Simulation summary

With PBE, we obtain for a two-dimensional (2D) nanosheet of carbon (uniaxial strain ε$_{yy}$ = +1.2%, y in-plane and ⊥ shortest lattice vector) an energy relative to the unstrained structure of 3.285 meV atom⁻¹ and a uniaxial membrane stress (negative in compression) of 4.019 N/m.

Calculations on Sn4Se5S3 (Cm) (+2% biaxial strain in the (010) plane) with r2SCAN yield an energy relative to the unstrained structure of 5.098 meV atom⁻¹ and an avg. in-plane stress (+ = tension) of 1.615 GPa.

Calculations on tetragonal platinous sulfide (+1.5% biaxial strain in (100), no Poisson relaxation) with PBEsol yield an energy relative to the unstrained structure of 9.860 meV atom⁻¹ and an avg. in-plane stress (+ = tension) of 5.634 GPa.

Calculations on SiSn (F-43m) (+2% uniaxial strain along [111], other dimensions held) with GFN1-xTB (tight binding) yield an energy relative to the unstrained structure of 3.547 meV atom⁻¹ and a uniaxial tensile stress (negative in compression) of 2.066 GPa.

With rev-vdW-DF2, we obtain for MoS$_{2}$Se$_{2}$W (P$\bar{6}$m2, No. 187) (+1.5% isotropic strain within the (0001) plane) an energy relative to the unstrained structure of 6.540 meV atom⁻¹ and an avg. in-plane stress (+ = tension) of 3.502 GPa.

Calculations on CdHf$_{2}$MgO$_{6}$ (R3, No. 146) (shear strain of +1.12% between the [0001] and [11$\bar{2}$0] directions) with PBEsol yield an energy relative to the unstrained structure of 0.238 meV atom⁻¹ and a shear stress component of 0.564 GPa.

Calculations on wurtzite boron nitride (under uniaxial strain of -2.4% in the [11$\bar{2}$0] direction, other dimensions fixed) with GFN1-xTB (tight binding) yield an energy relative to the unstrained structure of 10.07 meV atom⁻¹ and a uniaxial tensile stress (negative in compression) of -23.31 GPa.

Calculations on Bi$_{2}$GeSnTe$_{5}$ (R3m, No. 160) (-1.5% biaxial strain in (0001), no Poisson relaxation) with rev-vdW-DF2 yield an energy relative to the unstrained structure of 4.239 meV atom⁻¹ and an avg. in-plane stress (+ = tension) of -1.353 GPa.

Calculations on N$_{7}$Sc$_{6}$Y (C2/m, No. 12) (+2% biaxial strain in (010), no Poisson relaxation) with MACE-MPA-0+D3(BJ) (machine-learned potential) yield an energy relative to the unstrained structure of 13.64 meV atom⁻¹ and an avg. in-plane stress (+ = tension) of 8.978 GPa.

Calculations on bismuthyl fluoride (R$\bar{3}$m, No. 166) (-1.2% isotropic strain within the (0001) plane) with PBEsol yield an energy relative to the unstrained structure of 2.642 meV atom⁻¹ and an avg. in-plane stress (+ = tension) of -2.046 GPa.

Calculations on B1 lanthanum monoarsenide (-3.6% isotropic strain within the (001) plane) with PBE yield an energy relative to the unstrained structure of 46.02 meV atom⁻¹ and an avg. in-plane stress (+ = tension) of -7.535 GPa.

With PBEsol, we obtain for Bi$_{3}$Ge$_{4}$ScTe$_{10}$ (Pm, No. 6) (+0.75% isotropic strain within the (001) plane) (remark: doubtful) an energy relative to the unstrained structure of 1.014 meV atom⁻¹.

With PBEsol, we obtain for rutile germanium oxide (P4$_{2}$/mnm, No. 136) (+2% biaxial strain in (001), no Poisson relaxation) (remark: doubtful) an energy relative to the unstrained structure of 10.04 meV atom⁻¹.

With PBE, we obtain for ordered W$_{0.75}$Mo$_{0.25}$O$_{3}$ (P4, No. 75) (+1.5% isotropic strain within the (001) plane) an energy relative to the unstrained structure of 2.783 meV atom⁻¹ and an avg. in-plane stress (+ = tension) of 3.153 GPa.

Calculations on L12 AlPt$_{3}$ (+1.6% isotropic strain within the (001) plane) with r2SCAN (remark: doubtful) yield an energy relative to the unstrained structure of 7.624 meV atom⁻¹.

With PBEsol, we obtain for ordered In$_{0.5}$Ga$_{0.5}$N (P3m1, No. 156) (+1% isotropic strain within the (0001) plane) an energy relative to the unstrained structure of 2.323 meV atom⁻¹ and an avg. in-plane stress (+ = tension) of 2.883 GPa.